Simulation summary

Calculations on orthorhombic Co5Ga3 intermetallic (space group #65) with r²SCAN yield a vF (rms) of 6.30 10⁵ m/s, a plasma frequency ωp along a of 4.78 eV, an intraband plasma frequency for b-axis polarisation of 4.44 eV and an ωp,c of 5.03 eV.